Computed values

An O atom (bonded to 1 In, 2 Ga and 1 Zn; to 2 Ga and 1 Zn without the defect; 3.46 Å from the defect) at interstitial H (charge -1; as a hydroxyl; nearest metals Ga at 2.4 Å, Ga at 2.6 Å, Zn at 2.9 Å, In at 2.9 Å and Zn at 3.0 Å) in non-crystalline InGaZnO4 was studied in r2SCAN (remark: such values missed their lab check; a learned potential made the glass; it may ionize in a larger cell; metals trap two of the electrons, and in HSE06 such forms are almost never as stable as charge +1; includes a lasting rearrangement of the glass), where its C_Q (e²qQ/h) of ¹⁷O equals 3.75 MHz and its quadrupolar asymmetry equals 0.44.